First-principles data

DD-r²SCANH with spin-orbit coupling run on K₃SbSe₃ [P2₁3] finished: calculated band gap = 3.83 eV
GW (G₀W₀@r²SCAN) run on Cl₁₈K₂Nb₆Sr [R3̄], start: r²SCAN finished: calculated band gap = 2.37 eV
hybrid DFT (HSE06) run on AsBi₃Te₂ [C2/c] finished: calculated band gap = 0.00 eV
rev-vdW-DF2 run on Br₃RbSn [Pnma] finished: calculated band gap = 2.24 eV